First-principles data

## LaAu₂ZnAl [F222]
PBEsol results
computed E_gap: 0.00 eV

## Ba₄AuPTeS [Pm]
r²SCAN results
computed E_gap: 0.54 eV

## Fe₄Co₃PtNi₂ [P4mm], (110) surface plane, 8.0-Å-thick slab
PBEsol results
magnetic moment per atom: 1.81 μB per atom

## LaPdAuGe2 [P4/nmm]
HSE06 results
DOS near EF (about ±0.2 eV): 0.322 states/eV per atom

## Na7Ag5Sb4O16 [P2]
HISS results
computed E_gap: 2.71 eV

## Cd₅Se₃Te₂ [Cm], P(Te) center (site 1 of 2), 1/6 substitution
LDA results
remark: doubtful
M_tot per cell: 0.001 μ_B
maximum local spin moment: 0.000 μ_B

## CdHgTe₂ [Pnma]
r²SCAN results
V/N: 41.4 Å³ per atom

## Ag5Al [P-3m1], (10-10) surface, 10.0 Å film
EAM (force field) results
specific surface energy: 1.06 J m⁻²

## Ga6PAs2Sb3 [Cm], neutral Sb interstitial, 36-atom cell, from the pure elements
PET-OMat-S (machine-learned potential) results
E_form: 2.90 eV

## AuAl [P4/nmm], neutral Au vacancy, 32-atom cell
HSE06 results
DOS near EF (about ±0.4 eV): 0.227 states/eV per atom

## Si13C [Imm2], neutral Si vacancy (site 4 of 7), 28-atom cell, C-rich
PBEsol results
remark: doubtful
E_form: 3.08 eV

## Mg₃Bi₂ [R3̄c], (0001) surface plane, 17.2-Å-thick slab
MS-PBEl results
electron affinity (EA): 4.67 eV

## Zr₃TiN₄ [I4/mmm], (100) surface plane, 9.0-Å-thick slab
LDA results
DOS near EF (about ±0.2 eV): 0.439 states/eV per atom

## Ba₂MgSbO₆ [Fm3̄m], As(Sb) center, 1/4 substitution
PBEsol results
ΔE_sub: 0.49 eV

## Hf₂TaNb₃C₆ [P3̄m1], neutral V(C) center (next to 3 Hf and 3 Nb), cell size N_atoms = 48
HSE06 results
DOS near EF (about ±0.4 eV): 0.259 states/eV per atom

## Ca₆MoO₈ [I4/mmm], Cu(Ca) center, 1/12 substitution
PBEsol results
unit-cell edge length a: 6.664 Å
unit-cell edge length c: 9.238 Å
average distance from the dopant site to its 6 nearest neighbors: 2.373 Å
change in cell volume per atom: -1.196 %

## Mg2Ir2LiZn3 [C222]
PBEsol results
ΔHf: -0.26 eV per atom

## La4SnSb2 [I-42d], neutral Sn-on-Sb antisite, 28-atom cell
r2SCAN+D3(BJ) results
DOS near EF (about ±0.4 eV): 0.825 states/eV per atom

## 2H-TaS₂, Mo(Ta) center, 1/8 substitution
HSE06+D3(BJ) results
remark: doubtful: the cells may differ in a second way, such as a distortion that only some of them made, so their differences needn't come from the stated change
DOS near EF (about ±0.4 eV): 0.436 states/eV per atom

## Ba₅ZnIn₂, slab model of the (010) surface, approximately 7 Å thick, indexed in the ordered unit cell, with Sr on the outermost Ba sites
HSE06 results
computed E_gap: 0.00 eV

## CsIBr [Cm]
mTASK results
remark: doubtful
electron band mass: 2.67 m0

## TaNi₄Ga [C2/m]
LDA results
DOS near EF (about ±0.2 eV): 0.551 states/eV per atom

## Rh₄Cu₅ [I4/mmm]
MS1 results
DOS near EF (about ±0.4 eV): 1.039 states/eV per atom

## CsRb3Cd2Sn2 [Pm], neutral Sn vacancy (8-fold site), 32-atom cell, from the pure elements
AM05 results
remark: doubtful: it includes the strain energy of another functional's geometry
E_form: 1.54 eV

## LaY₅N₆ [C2/m], Hf(Y) center (site 2 of 3), 1/20 substitution
HSE06 results
computed width of the largest electronic gap close to EF: 1.024 eV
computed HOMO-LUMO energy gap ΔEHL: 0.000 eV

## NaIO3 [Pnma], (100) surface, 12.8 Å film
HSE06 results
electron affinity (EA): 2.88 eV

## Y₂Pt₄InGa₃ [P4̄m2]
r2SCAN+SOC results
DOS near EF (about ±0.4 eV): 0.460 states/eV per atom

## K₂Te₅ [C2/m], Sb(Te) center (4-fold site), 1/20 substitution
BLYP results
remark: doubtful: it includes the strain energy of another functional's geometry
ΔE_sub: 0.61 eV

## Zr₂Pt₂TeS₂Se₅ [Pm]
vdW-DF-cx results
remark: doubtful: it includes the strain energy of another functional's geometry
ΔHf: -0.87 eV per atom

## La5Ga2Sn [I4/mcm], neutral Sn-on-Ga antisite, 32-atom cell, from the pure elements
LDA results
remark: doubtful: it includes the strain energy of another functional's geometry
E_form: -0.79 eV

## FeSi-type PdAl, Zn(Pd) center, 1/16 substitution
r2SCAN+rVV10 results
remark: doubtful
ΔE_sub: 1.33 eV

## Hg3Zn2Se5 [Cm], Ag substituting for Hg (site 2 of 3), 1 in 9
HSE06 results
remark: doubtful: it includes the strain energy of another functional's geometry
ΔE_sub: 0.80 eV